{"formula": "film of hexagonal GaN (11-20) on ZnSnF6 (01-12)", "xc": "r2SCAN+rVV10", "work per unit area to separate the interface into two free surfaces [J/m^2]": 1.60, "d_min (film–substrate) [Å]": 1.88, "interface dipole potential [eV]": -2.87}